DFT results

* RuCo4 (C2/m), (001) surface, 15.8 Å film: PBEsol surface energy 3.14 J/m²